| Formula | Space group | Method | E_form [eV atom⁻¹] |
|---|---|---|---|
| ordered Ti0.2Zr0.8 | I4/m | r2SCAN meta-GGA | 0.08 |